Simulation summary

1. the reaction AlF* → Al* + F* on Al-terminated Al3Ta(110): harmonic transition-state theory on r2SCAN+rVV10//rev-vdW-DF2 (remark: the same calculation in rev-vdW-DF2 missed its lab check on barriers) log10 of the forward rate constant in s⁻¹ at 200 °C 10.4, log10 of the forward rate constant in s⁻¹ at 300 °C 10.7, log10 of the forward rate constant in s⁻¹ at 400 °C 10.9, log10 of the reverse reaction rate per site in s⁻¹ at unit coverages and 300 °C 9.5, common logarithm of the reaction probability per molecule striking the surface from the gas at 300 °C 0.0
2. reaction cyclo[C(CF3)CHC(CF3)OSiHO]* → SiHOC(CF3)(CHC(CF3)(O))* on Rh(111): harmonic transition-state theory on r2SCAN+rVV10//rev-vdW-DF2 (remark: the same calculation in rev-vdW-DF2 missed its lab check on barriers; the slab's lower magnetic state isn't used) log10 of the forward rate constant in s⁻¹ at 200 °C 7.6, log10 of the forward rate constant in s⁻¹ at 300 °C 8.5, log10 of the forward rate constant in s⁻¹ at 400 °C 9.2, 300 °C reverse rate constant, log10(k/s⁻¹) 11.4
3. surface reaction MoOF4(ads) + H(ads) → MoOF3(ads) + HF(ads) on Mo(110): harmonic transition-state theory on RPBE//rev-vdW-DF2 (remark: the saddle is only one stage's, and another may be higher; DFT didn't follow the whole path) log10 of the forward rate constant in s⁻¹ at 200 °C, per site at unit coverages -3.0, log10 of the forward rate constant in s⁻¹ at 300 °C, per site at unit coverages -0.2, log10 of the forward rate constant in s⁻¹ at 400 °C, per site at unit coverages 1.8, log10 of the reverse reaction rate per site in s⁻¹ at unit coverages and 300 °C 4.1
4. CH3N(CH)CH2CN(CH3)CH3(ads) → CH3N(CH)CH2CN(CH2)CH3(ads) + H(ads) on the Co(0001) surface: harmonic transition-state theory on RPBE//rev-vdW-DF2 log10 of the forward rate constant in s⁻¹ at 200 °C 3.4, log10 of the forward rate constant in s⁻¹ at 300 °C 5.1, log10 of the forward rate constant in s⁻¹ at 400 °C 6.3, log10 of the reverse reaction rate per site in s⁻¹ at unit coverages and 300 °C 5.4
5. step in which adsorbed WCl6 and adsorbed SiI3 react to give adsorbed WCl5 and adsorbed SiClI3 on Si-terminated tetragonal WSi2(112): harmonic transition-state theory on r2SCAN+rVV10//rev-vdW-DF2 (remark: the same calculation in rev-vdW-DF2 missed its lab check on barriers; only an estimate, as no saddle converged; further bonds break past the saddle) log10 of the forward rate constant in s⁻¹ at 200 °C, per site at unit coverages -2.5, log10 of the forward rate constant in s⁻¹ at 300 °C, per site at unit coverages 0.1, log10 of the forward rate constant in s⁻¹ at 400 °C, per site at unit coverages 1.9
6. the reaction NiO* → Ni* + O* on Ni(111): harmonic transition-state theory on rev-vdW-DF2 (remark: this method missed its lab check on barriers; the saddle has no imaginary mode on a rigid slab) log10 of the forward rate constant in s⁻¹ at 200 °C 11.3, log10 of the forward rate constant in s⁻¹ at 300 °C 11.5, log10 of the forward rate constant in s⁻¹ at 400 °C 11.6, log10 of the reverse reaction rate per site in s⁻¹ at unit coverages and 300 °C 10.5
7. the reaction CH3C(CH)OH* → CH2C(CH)OH* + H* on Ru(0001): harmonic transition-state theory on rev-vdW-DF2 (remark: this method missed its lab check on barriers) log10 of the forward rate constant in s⁻¹ at 200 °C 7.3, log10 of the forward rate constant in s⁻¹ at 300 °C 8.4, log10 of the forward rate constant in s⁻¹ at 400 °C 9.2, log10 of the reverse reaction rate per site in s⁻¹ at unit coverages and 300 °C 5.5
8. reaction Me-amd* → CH3NC(CH3)NCH2* + H* on Al-terminated θ-CuAl2(001), Me-amd: N,N'-dimethylacetamidinate: harmonic transition-state theory on optB88-vdW//rev-vdW-DF2 (remark: the same calculation in rev-vdW-DF2 missed its lab check on barriers) log10 of the forward rate constant in s⁻¹ at 200 °C 2.6, log10 of the forward rate constant in s⁻¹ at 300 °C 4.2, log10 of the forward rate constant in s⁻¹ at 400 °C 5.4, log10 of the reverse reaction rate per site in s⁻¹ at unit coverages and 300 °C 4.2
9. SiBr3N(CH3)2* → N(CH3)2* + SiBr3* on Si-terminated NbSi2(10-12): harmonic transition-state theory on optB88-vdW//rev-vdW-DF2 (remark: the same calculation in rev-vdW-DF2 missed its lab check on barriers) log10 of the forward rate constant in s⁻¹ at 200 °C 1.8, log10 of the forward rate constant in s⁻¹ at 300 °C 3.8, log10 of the forward rate constant in s⁻¹ at 400 °C 5.1, log10 of the reverse reaction rate per site in s⁻¹ at unit coverages and 300 °C -5.6, common logarithm of the reaction probability per molecule striking the surface from the gas at 300 °C -7.5
10. the reaction Ni(CH2CHCH)(Cp)* → Ni(Cp)* + CH2CHCH* on Ni/Si-terminated NiSi(111): harmonic transition-state theory on rev-vdW-DF2 (remark: this method missed its lab check on barriers) log10 of the forward rate constant in s⁻¹ at 200 °C 7.3, log10 of the forward rate constant in s⁻¹ at 300 °C 8.2, log10 of the forward rate constant in s⁻¹ at 400 °C 8.9, log10 of the reverse reaction rate per site in s⁻¹ at unit coverages and 300 °C 2.5
11. CH3OH(ads) → CH3O(ads) + H(ads) on the W(110) surface: harmonic transition-state theory on r2SCAN+rVV10//rev-vdW-DF2 (remark: the same calculation in rev-vdW-DF2 missed its lab check on barriers) log10 of the forward rate constant in s⁻¹ at 200 °C 10.9, log10 of the forward rate constant in s⁻¹ at 300 °C 11.2, log10 of the forward rate constant in s⁻¹ at 400 °C 11.4, log10 of the reverse reaction rate per site in s⁻¹ at unit coverages and 300 °C -3.5, common logarithm of the reaction probability per molecule striking the surface from the gas at 300 °C 0.0
12. reaction Ta((CH3)3CN)(N(CH3)2)2(NH3)* → Ta((CH3)3CN)(N(CH3)2)2* + NH3* on N-terminated ε-TaN(10-11): harmonic transition-state theory on optB88-vdW//rev-vdW-DF2 (remark: the same calculation in rev-vdW-DF2 missed its lab check on barriers) log10 of the forward rate constant in s⁻¹ at 200 °C 10.5, log10 of the forward rate constant in s⁻¹ at 300 °C 11.2, log10 of the forward rate constant in s⁻¹ at 400 °C 11.6, log10 of the reverse reaction rate per site in s⁻¹ at unit coverages and 300 °C -2.8
13. the reaction SiF4* → SiF3* + F* on Ir(211) precovered with 16.4 Si per nm², 1.09 nm² cell: harmonic transition-state theory on r2SCAN+rVV10//rev-vdW-DF2 (remark: the same calculation in rev-vdW-DF2 missed its lab check on clean surfaces' barriers; the surface itself rearranges; the layer rearranges into a lower form than its reference; the layer is metastable) log10 of the forward rate constant in s⁻¹ at 200 °C 1.5, log10 of the forward rate constant in s⁻¹ at 300 °C 3.3, log10 of the forward rate constant in s⁻¹ at 400 °C 4.5, log10 of the reverse reaction rate per site in s⁻¹ at unit coverages and 300 °C -3.4
14. reaction Co(CO)* → Co* + CO* on Si-terminated CoSi2(111) precovered with 16.1 Si per nm², 1.12 nm² cell: harmonic transition-state theory on rev-vdW-DF2 (remark: this method missed its lab check on clean surfaces' barriers; the saddle has no imaginary mode on a rigid slab) log10 of the forward rate constant in s⁻¹ at 200 °C -5.7, log10 of the forward rate constant in s⁻¹ at 300 °C -2.5, log10 of the forward rate constant in s⁻¹ at 400 °C -0.2, log10 of the reverse reaction rate per site in s⁻¹ at unit coverages and 300 °C 12.5
15. formation of MoF5* and NH2* from Mo(NH2)F5* on the Mo/N-terminated (001) facet of β-phase Mo2N: harmonic transition-state theory on optB88-vdW//rev-vdW-DF2 (remark: the same calculation in rev-vdW-DF2 missed its lab check on barriers) log10 of the forward rate constant in s⁻¹ at 200 °C 8.6, log10 of the forward rate constant in s⁻¹ at 300 °C 9.2, log10 of the forward rate constant in s⁻¹ at 400 °C 9.6, log10 of the reverse reaction rate per site in s⁻¹ at unit coverages and 300 °C -4.6
16. reaction SiH3Cl* → SiH2Cl* + H* on Si-terminated ZrSi2(021) (axes c < a < b): harmonic transition-state theory on rev-vdW-DF2 (remark: this method missed its lab check on barriers; DFT didn't follow the whole path) log10 of the forward rate constant in s⁻¹ at 200 °C 9.9, log10 of the forward rate constant in s⁻¹ at 300 °C 10.3, log10 of the forward rate constant in s⁻¹ at 400 °C 10.6, log10 of the reverse reaction rate per site in s⁻¹ at unit coverages and 300 °C 0.0, common logarithm of the reaction probability per molecule striking the surface from the gas at 300 °C -1.5
17. *SiCl2F2 → *SiCl2F + *F on Mo5Si3(110) (Si-terminated): harmonic transition-state theory on optB88-vdW//rev-vdW-DF2 (remark: the same calculation in rev-vdW-DF2 missed its lab check on barriers) log10 of the forward rate constant in s⁻¹ at 200 °C 1.6, log10 of the forward rate constant in s⁻¹ at 300 °C 3.4, log10 of the forward rate constant in s⁻¹ at 400 °C 4.6, log10 of the reverse reaction rate per site in s⁻¹ at unit coverages and 300 °C -0.8, common logarithm of the reaction probability per molecule striking the surface from the gas at 300 °C -9.2
18. reaction Ru(dmbd)(CO)3* → Ru(CO)3* + dmbd* on Al-terminated RuAl(100), dmbd: 2,3-dimethylbutadiene: harmonic transition-state theory on r2SCAN+rVV10//rev-vdW-DF2 (remark: the same calculation in rev-vdW-DF2 missed its lab check on barriers; DFT didn't follow the whole path) log10 of the forward rate constant in s⁻¹ at 200 °C 9.1, log10 of the forward rate constant in s⁻¹ at 300 °C 9.8, log10 of the forward rate constant in s⁻¹ at 400 °C 10.3, log10 of the reverse reaction rate per site in s⁻¹ at unit coverages and 300 °C -15.4, common logarithm of the reaction probability per molecule striking the surface from the gas at 300 °C -0.1
19. OOH(ads) → OH(ads) + O(ads) on the Cu(111) surface: harmonic transition-state theory on RPBE//rev-vdW-DF2 log10 of the forward rate constant in s⁻¹ at 200 °C 12.8, log10 of the forward rate constant in s⁻¹ at 300 °C 12.8, log10 of the forward rate constant in s⁻¹ at 400 °C 12.8, log10 of the reverse reaction rate per site in s⁻¹ at unit coverages and 300 °C -7.4
20. reaction Pt(MeCp)(CH3)3* → Pt(MeCp)(CH3)2* + CH3* on Si-terminated PtSi(011) (axes b < a < c) precovered with 3.8 N(CH3)2 per nm², 1.58 nm² cell: harmonic transition-state theory on RPBE//rev-vdW-DF2 (remark: may be too fast, as any rise to the separated fragments isn't counted; the reactant is unbound in this method, so this means little) log10 of the forward rate constant in s⁻¹ at 200 °C -4.8, log10 of the forward rate constant in s⁻¹ at 300 °C -1.8, log10 of the forward rate constant in s⁻¹ at 400 °C 0.3
21. bond-breaking step that turns adsorbed CHNC(CH3)NC into adsorbed CNC(CH3)NC plus hydrogen adatom on Co/Si-terminated CoSi(100): harmonic transition-state theory on RPBE//rev-vdW-DF2 log10 of the forward rate constant in s⁻¹ at 200 °C 9.4, log10 of the forward rate constant in s⁻¹ at 300 °C 10.2, log10 of the forward rate constant in s⁻¹ at 400 °C 10.7, log10 of the reverse reaction rate per site in s⁻¹ at unit coverages and 300 °C 8.8
22. reaction Ru(Me-amd)2* → Ru(CH3NC(CH3)NCH2)(Me-amd)* + H* on Ru/Si-terminated CsCl-type RuSi(110), Me-amd: N,N'-dimethylacetamidinate: harmonic transition-state theory on RPBE//rev-vdW-DF2 (remark: the barrier may be far too high, as the path may not begin at the reactant's lowest pose) log10 of the forward rate constant in s⁻¹ at 200 °C 1.6, log10 of the forward rate constant in s⁻¹ at 300 °C 3.8, log10 of the forward rate constant in s⁻¹ at 400 °C 5.3, log10 of the reverse reaction rate per site in s⁻¹ at unit coverages and 300 °C 6.7
23. the reaction AlCl2I* → AlClI* + Cl* on Al/Rh-terminated RhAl(110): harmonic transition-state theory on rev-vdW-DF2 (remark: this method missed its lab check on barriers; a pose with a barely broken bond is lower; the saddle has no imaginary mode on a rigid slab) log10 of the forward rate constant in s⁻¹ at 200 °C 12.1, log10 of the forward rate constant in s⁻¹ at 300 °C 12.2, log10 of the forward rate constant in s⁻¹ at 400 °C 12.2, log10 of the reverse reaction rate per site in s⁻¹ at unit coverages and 300 °C 12.5
24. *N(CH3)2 → *CH3NCH2 + *H on Al3Ti(110) (Al-terminated): harmonic transition-state theory on optB88-vdW//rev-vdW-DF2 (remark: the same calculation in rev-vdW-DF2 missed its lab check on barriers) log10 of the forward rate constant in s⁻¹ at 200 °C 0.6, log10 of the forward rate constant in s⁻¹ at 300 °C 2.8, log10 of the forward rate constant in s⁻¹ at 400 °C 4.3, log10 of the reverse reaction rate per site in s⁻¹ at unit coverages and 300 °C 9.2